Simulation summary

When the stepwise complex formation equilibrium [CoF$_3$(H$_2$O)$_3$] + F⁻ ⇌ [CoF$_4$(H$_2$O)$_2$]⁻ + H$_2$O in aqueous medium is calculated with LC-ωPBE-D3(BJ)/SMD//B3LYP-D4 with no outer waters (remark: the same calculation in ωB97M-V/SMD missed its lab check; the method's mean absolute error on like measurements is 8.8 log units), the log K for binding at 25 °C is 11.7.

When the formation of [Co(C$_5$H$_{10}$NO$_2$S)(H$_2$O)$_3$]⁺ from [Co(H$_2$O)$_6$]²⁺ and C$_5$H$_{10}$NO$_2$S⁻ with release of 3 H$_2$O in aqueous solution (ligand, in any protonation state: L-methioninate) is calculated with LC-ωPBE-D3(BJ)/SMD//B3LYP-D4 with no outer waters (remark: the same calculation in ωB97M-V/SMD missed its lab check; the method's mean absolute error on like measurements is 8.8 log units), the log K for binding at 25 °C is 19.6.

We ran ωB97M-V/C-PCM//B3LYP-D4 with no outer waters on the ligand substitution [Ba(H$_2$O)$_9$]²⁺ + C$_2$O$_4$²⁻ ⇄ [Ba(C$_2$O$_4$)(H$_2$O)$_8$]⁰ + H$_2$O in aqueous medium (ligand, in any protonation state: oxalate) (remark: the same calculation in ωB97M-V/SMD missed its lab check) and found that its log K for binding at 25 °C is 8.5.

We ran ωB97M-V/SMD//B3LYP-D4 with 12 explicit outer waters on the ligand substitution [Sr(H$_2$O)$_9$]²⁺ + NO$_3$⁻ ⇄ [Sr(NO$_3$)(H$_2$O)$_8$]⁺ + H$_2$O in aqueous medium (ligand, in any protonation state: nitrate) (remark: this method missed its lab check; the method's mean absolute error on like measurements is 1.8 log units) and found that its log K for binding at 25 °C is 0.8 and its ΔG° of reaction at 25 °C is -4.5 kJ mol⁻¹.

We ran r2SCAN-D4/SMD//B3LYP-D4 with 12 explicit outer waters on the reaction of [Cd(H$_2$O)$_7$]²⁺ with C$_2$H$_6$O$_7$P$_2$²⁻ in water to give [Cd(C$_2$H$_6$O$_7$P$_2$)(H$_2$O)$_4$] and 3 H$_2$O (ligand, in any protonation state: 1-hydroxyethane-1,1-diphosphonate) (remark: the same calculation in ωB97M-V/SMD missed its lab check; the method's mean absolute error on like measurements is 1.9 log units) and found that its log K for binding at 25 °C is 8.8.

We ran PBE0-D3(BJ)/SMD//B3LYP-D4 with 12 explicit outer waters on the aqueous equilibrium [Zn(H2O)6]²⁺ + CHO2⁻ ⇌ [Zn(CHO2)(H2O)5]⁺ + H2O (ligand, in any protonation state: formate) (remark: the same calculation in ωB97M-V/SMD missed its lab check; the method's mean absolute error on like measurements is 2.2 log units) and found that its log K for binding at 25 °C is 2.6.

We ran PBE0-D3(BJ)/SMD//B3LYP-D4 with no outer waters on the displacement of H$_2$O from [Ir(NH$_3$)$_4$(H$_2$O)$_2$]³⁺ by NH$_3$ to form [Ir(NH$_3$)$_5$(H$_2$O)]³⁺ in aqueous solution (remark: the same calculation in ωB97M-V/SMD missed its lab check; the method's mean absolute error on like measurements is 8.8 log units) and found that its log K for binding at 25 °C is 12.7.

When NO$_3$⁻ binding to [Y(H$_2$O)$_8$]³⁺ in water (giving [Y(NO$_3$)(H$_2$O)$_7$]²⁺ + H$_2$O) (ligand, in any protonation state: nitrate) is calculated with DLPNO-CCSD(T)/CBS//B3LYP-D4 plus ωB97M-V/SMD solvation with no outer waters (remark: the same calculation in ωB97M-V/SMD missed its lab check; the method's mean absolute error on like measurements is 9.5 log units), the log K for binding at 25 °C is 3.1.